First-principles data

Task: estimate the r2SCAN+rVV10 result for the (107) surface of Ba3Sr4O7 (space group Immm) (atoms: as cut).
Answer: semilocal ionisation energy 3.87 eV and semilocal electron affinity 1.06 eV

Q: What does r2SCAN give for orthorhombic Cd2 In1 Li1 S4 (space group Pmn2₁, no. 31)?
A: The shear modulus is 17 GPa and the Young's modulus is 46 GPa.

Task: estimate the r2SCAN result for cubic Mg3 Ni2 Ti1 (space group Fd3̄m, no. 227).
Answer: formation energy -0.2 eV per atom

Task: estimate the the study of a defect in HSE06 (with r2SCAN+rVV10's lattice and size correction) result for a Fe dopant on a Zn site in rhombohedral Se3 Te1 Zn4 (space group R3m, no. 160).
Answer: defect's donor level by HSE06, below the conduction-band bottom 1.55 eV and defect's deepest level by HSE06, from the nearer band edge 0.01 eV